| compound | symmetry | case | method | surface energy [J/m2] |
|---|---|---|---|---|
| (100)-oriented USbSe surface | #129 | slab thickness = 10.2 Å | GGA-PBEsol | 0.91 |